Crystal	Symmetry	Theory	Remark	Alloy formation enthalpy from the Immm parent compounds Pd4Ag and Ni4Ag [meV per atom]
Ni5Pd3Ag2	C2	r²SCAN+rVV10	doubtful: it includes the strain energy of another functional's geometry	39.13
Ni3PdAg	C2/c	r²SCAN+rVV10	doubtful: it includes the strain energy of another functional's geometry	37.95